Calculated properties

Calculations on the reaction 3 HfCpCl3(g) + 5 NH3(g) → Hf3N4(s) + 3 CpH(g) + 3/2 H2(g) + 1/2 N2(g) + 9 HCl(g) with RPBE//rev-vdW-DF2 (remark: this method missed its lab check, putting depositions too far uphill) yield an electronic contribution to the reaction energy of 10.63 eV, a ΔG_rxn (200 °C, each gas at 1 bar) of 6.01 eV, a ΔG_rxn (300 °C, each gas at 1 bar) of 5.33 eV and a ΔG_rxn (400 °C, each gas at 1 bar) of 4.66 eV.
With rev-vdW-DF2, we obtain for the reaction Pt(acac)2(g) + 3/2 SiH(CH3)3(g) → Pt(s) + 3/2 SiH3OC(CH3)(CHC(CH3)(O))(g) + 1/2 CH3C(CH2)OH(g) + 5/2 C2H4(g) + 1/2 HCHO(g) (acac: acetylacetonate) (remark: this method missed its lab check, putting depositions too far uphill) an electronic contribution to the reaction energy of 3.17 eV, a ΔG_rxn (200 °C, each gas at 1 bar) of 0.97 eV, a ΔG_rxn (300 °C, each gas at 1 bar) of 0.57 eV and a ΔG_rxn (400 °C, each gas at 1 bar) of 0.19 eV.
Calculations on the reaction Co(EtCp)2(g) + 5/3 (CH3)2NNH2(g) → Co(s) + 7 C2H4(g) + 10/3 HCN(g) with optB88-vdW//rev-vdW-DF2 (remark: this method missed its lab check, putting depositions too far uphill) yield an electronic contribution to the reaction energy of 6.41 eV, a ΔG_rxn (200 °C, each gas at 1 bar) of -0.40 eV, a ΔG_rxn (300 °C, each gas at 1 bar) of -1.66 eV and a ΔG_rxn (400 °C, each gas at 1 bar) of -2.91 eV.
With optB88-vdW//rev-vdW-DF2, we obtain for the reaction Cu(P(CH3)3)Cp(g) + 2 [AlH(CH3)2]2(g) → CuAl(s) + Al(CH3)2Cp(g) + 2 Al(CH3)3(g) + P(CH3)3(g) + 2 H2(g) (remark: this method missed its lab check, putting depositions too far uphill) an electronic contribution to the reaction energy of 0.38 eV, a ΔG_rxn (200 °C, each gas at 1 bar) of -1.75 eV, a ΔG_rxn (300 °C, each gas at 1 bar) of -2.15 eV and a ΔG_rxn (400 °C, each gas at 1 bar) of -2.55 eV.
Calculations on the reaction Cu(hfac)2(g) + 4 O2(g) + 2 NH3(g) → Cu(s) + Hhfac(g) + 5 CO2(g) + N2(g) + 6 HF(g) (Hhfac: hexafluoroacetylacetone (enol), hfac: hexafluoroacetylacetonate) with optB88-vdW//rev-vdW-DF2 (remark: this method missed its lab check, putting depositions too far uphill) yield an electronic contribution to the reaction energy of -18.57 eV, a ΔG_rxn (200 °C, each gas at 1 bar) of -23.00 eV, a ΔG_rxn (300 °C, each gas at 1 bar) of -23.86 eV and a ΔG_rxn (400 °C, each gas at 1 bar) of -24.73 eV.
Calculations on the reaction 6 W(s) + chd(g) → 6 WC(s) + 4 H2(g) (chd: 1,3-cyclohexadiene) with rev-vdW-DF2 (remark: not checked against measurements) yield an electronic contribution to the reaction energy of -3.24 eV, a ΔG_rxn (200 °C, each gas at 1 bar) of -5.51 eV, a ΔG_rxn (300 °C, each gas at 1 bar) of -5.78 eV and a ΔG_rxn (400 °C, each gas at 1 bar) of -6.07 eV.
With r2SCAN+rVV10//rev-vdW-DF2, we obtain for the reaction 2 MoF5(g) + 10/3 (CH3)3CNH2(g) → Mo2N(s) + 10/3 CH3C(CH2)CH3(g) + 7/6 N2(g) + 10 HF(g) (remark: this method missed its lab check, putting depositions too far uphill) an electronic contribution to the reaction energy of 6.47 eV, a ΔG_rxn (200 °C, each gas at 1 bar) of -0.19 eV, a ΔG_rxn (300 °C, each gas at 1 bar) of -1.43 eV and a ΔG_rxn (400 °C, each gas at 1 bar) of -2.68 eV.
With r2SCAN+rVV10//rev-vdW-DF2, we obtain for the reaction HfBr4(g) + 1/2 Si2Cl6(g) + 7/2 H2(g) → HfSi(s) + 4 HBr(g) + 3 HCl(g) (remark: this method missed its lab check, putting depositions too far uphill) an electronic contribution to the reaction energy of 6.37 eV, a ΔG_rxn (200 °C, each gas at 1 bar) of 4.94 eV, a ΔG_rxn (300 °C, each gas at 1 bar) of 4.65 eV and a ΔG_rxn (400 °C, each gas at 1 bar) of 4.37 eV.